DFT results

crystal	case	theory	remark	result
amorphous gallium zinc oxide with an atomic Ga:Zn ratio of 2:1	O atom (bonded to 2 Ga and 1 Zn; to 2 Ga and 2 Zn without the defect; 2.90 Å from the defect) at an O vacancy (charge 0; the missing O was bonded to 2 Ga and 1 Zn; nearest metals Ga at 1.4 Å, Ga at 1.6 Å, Zn at 2.4 Å, Ga at 3.1 Å and Ga at 3.3 Å)	DFT-r2SCAN	such values missed their lab check; a learned potential made the glass	nuclear quadrupole coupling constant C_Q of ¹⁷O 4.22 MHz; EFG tensor asymmetry 0.70
amorphous In-Ga-Zn oxide (In:Ga:Zn = 1:2:1)	O atom (bonded to 1 In, 2 Ga and 1 Zn; 3.74 Å from the defect) at an O vacancy holding one H (charge +1; as H on metal; the missing O was bonded to 1 In and 2 Zn; nearest metals Zn at 1.9 Å, In at 1.9 Å, Zn at 1.9 Å, Ga at 3.5 Å and Ga at 3.7 Å)	LAK on r2SCAN geometries	such values missed their lab check; a learned potential made the glass; includes a lasting rearrangement of the glass	nuclear quadrupole coupling constant C_Q of ¹⁷O 0.70 MHz
amorphous gallium zinc oxide with an atomic Ga:Zn ratio of 1:2	O atom (bonded to 1 Ga and 3 Zn; 3.56 Å from the defect) at an O vacancy with one H 4.0 Å away (charge -1; as H on metal; the missing O was bonded to 1 Ga and 2 Zn; the metals nearest to the vacant site are Zn at 1.4 Å, Zn at 1.7 Å, Ga at 2.1 Å, Ga at 3.1 Å and Zn at 3.2 Å)	DFT-r2SCAN	such values missed their lab check; a learned potential made the glass; metals trap two of the electrons, and in HSE06 such forms are almost never as stable as charge +1	nuclear quadrupole coupling constant C_Q of ¹⁷O 2.84 MHz; EFG tensor asymmetry 0.84
amorphous gallium zinc oxide with an atomic Ga:Zn ratio of 5:1	O atom (bonded to 3 Ga; 2.74 Å from the defect) at an O vacancy (charge 0; the missing O was bonded to 3 Ga; nearest metals Ga at 1.4 Å, Ga at 1.6 Å, Ga at 2.0 Å, Ga at 2.8 Å and Zn at 3.1 Å)	HSE06 on r2SCAN geometries	such values missed their lab check; a learned potential made the glass	nuclear quadrupole coupling constant C_Q of ¹⁷O 4.96 MHz
amorphous InGaZnO4 (cooled at 270 K/ps)	O atom (bonded to 1 In and 2 Zn; 3.42 Å from the defect) at interstitial H (charge -1; as a hydroxyl; nearest metals In at 2.4 Å, In at 2.6 Å, Zn at 2.6 Å, Zn at 2.8 Å and Ga at 2.9 Å)	DFT-r2SCAN	such values missed their lab check; a learned potential made the glass; it may ionize in a larger cell; metals trap two of the electrons, and in HSE06 such forms are almost never as stable as charge +1; includes a lasting rearrangement of the glass	nuclear quadrupole coupling constant C_Q of ¹⁷O 2.61 MHz; EFG tensor asymmetry 0.47
amorphous mixed oxide of indium, gallium and zinc in the atomic proportions 1:1:4	O atom (bonded to 1 In, 1 Ga and 1 Zn; 3.23 Å from the defect) at an O vacancy holding one H (charge +1; as H on metal; the missing O was bonded to 2 In and 2 Zn; nearest metals In at 1.9 Å, Zn at 2.0 Å, Zn at 2.2 Å, In at 3.0 Å and Ga at 3.0 Å)	DFT-r2SCAN	such values missed their lab check; a learned potential made the glass	nuclear quadrupole coupling constant C_Q of ¹⁷O 3.63 MHz; EFG tensor asymmetry 0.14
amorphous In-Ga-Zn oxide (In:Ga:Zn = 1:3:6)	O atom (bonded to 2 In and 2 Zn at 1.97 to 2.35 Å), defect-free, quenched sample 5	r2SCAN with semicore states	such values missed their lab check; a learned potential made the glass	nuclear quadrupole coupling constant C_Q of ¹⁷O 3.70 MHz
amorphous mixed oxide of indium, gallium and zinc in the atomic proportions 2:3:1	O atom (bonded to 1 Ga and 3 Zn at 1.88 to 2.07 Å), quenched, defect-free, sample ID 5	r2SCAN with semicore states	such values missed their lab check; a learned potential made the glass	nuclear quadrupole coupling constant C_Q of ¹⁷O -2.02 MHz
amorphous mixed oxide of indium, gallium and zinc in the atomic proportions 5:1:6	O atom (bonded to 3 In and 1 Zn; 3.54 Å from the defect) at interstitial H (charge +1; as a hydroxyl; nearest metals Zn at 2.4 Å, In at 2.5 Å, In at 2.6 Å, In at 2.7 Å and In at 3.0 Å)	DFT-r2SCAN	such values missed their lab check; a learned potential made the glass; the structure isn't a minimum in HSE06	nuclear quadrupole coupling constant C_Q of ¹⁷O 3.17 MHz; EFG tensor asymmetry 0.23
amorphous mixed oxide of indium, gallium and zinc in the atomic proportions 1:4:1	O atom (bonded to 1 In and 2 Ga at 1.84 to 2.15 Å), quenched, defect-free, sample ID 8	r2SCAN with semicore states	such values missed their lab check; a learned potential made the glass	nuclear quadrupole coupling constant C_Q of ¹⁷O 6.37 MHz
amorphous In-Zn oxide (In:Zn = 1:5)	O atom (bonded to 1 In and 3 Zn; 2.99 Å from the defect) at an O vacancy holding one H (charge +1; as H on metal; the missing O was bonded to 4 Zn; nearest metals Zn at 1.9 Å, Zn at 2.0 Å, Zn at 2.1 Å, Zn at 3.1 Å and Zn at 3.1 Å)	HSE06 on r2SCAN geometries	such values missed their lab check; a learned potential made the glass	nuclear quadrupole coupling constant C_Q of ¹⁷O 2.79 MHz
amorphous In-Ga oxide (In:Ga = 3:1)	O atom (bonded to 3 In and 1 Ga; 2.91 Å from the defect) at an O vacancy holding one H (charge +1; as H on metal; the missing O was bonded to 3 In and 1 Ga; nearest metals Ga at 1.8 Å, In at 2.2 Å, In at 2.3 Å, In at 2.8 Å and Ga at 3.4 Å)	LAK on r2SCAN geometries	such values missed their lab check; a learned potential made the glass	nuclear quadrupole coupling constant C_Q of ¹⁷O 1.59 MHz
amorphous In-Ga oxide (In:Ga = 1:2)	O atom (bonded to 1 In and 2 Ga; 2.62 Å from the defect) at interstitial H (charge -1; as H on metal; nearest metals In at 1.8 Å, In at 2.0 Å, Ga at 2.7 Å, Ga at 2.9 Å and Ga at 3.0 Å)	DFT-r2SCAN	such values missed their lab check; a learned potential made the glass; usually not the lowest form at this charge	nuclear quadrupole coupling constant C_Q of ¹⁷O 4.41 MHz; EFG tensor asymmetry 0.73
amorphous indium zinc oxide with an atomic In:Zn ratio of 5:1	O atom (neighbours In at 2.08 Å (which has 5 O), In at 2.14 Å (5 O), In at 2.20 Å (6 O), Zn at 2.28 Å (5 O); 3.66 Å from the defect) at an O vacancy holding two H (charge 0; as two H on metals; the missing O was bonded to 3 In; nearest metals In at 1.8 Å, In at 2.2 Å, In at 2.3 Å, In at 3.1 Å and In at 3.3 Å)	DFT-r2SCAN	such values missed their lab check; a learned potential made the glass; includes a lasting rearrangement of the glass	nuclear quadrupole coupling constant C_Q of ¹⁷O 3.52 MHz; EFG tensor asymmetry 0.42
amorphous indium gallium oxide with an atomic In:Ga ratio of 2:1	O atom (bonded to 2 In and 1 Ga; to 3 In and 1 Ga without the defect; 3.06 Å from the defect) at an O vacancy with one H 2.6 Å away (charge -1; as H on metal; the missing O was bonded to 2 In and 1 Ga; the metals nearest to the vacant site are In at 1.4 Å, In at 1.9 Å, Ga at 2.2 Å, In at 3.4 Å and In at 3.4 Å)	DFT-r2SCAN	such values missed their lab check; a learned potential made the glass; metals trap two of the electrons, and in HSE06 such forms are almost never as stable as charge +1; the sign means little, as η is near 1	nuclear quadrupole coupling constant C_Q of ¹⁷O 4.74 MHz; EFG tensor asymmetry 0.98
amorphous indium zinc oxide with an atomic In:Zn ratio of 1:3	O atom (bonded to 1 In and 3 Zn at 1.92 to 2.13 Å), quenched, defect-free, sample ID 7	r2SCAN with semicore states	such values missed their lab check; a learned potential made the glass	nuclear quadrupole coupling constant C_Q of ¹⁷O -1.95 MHz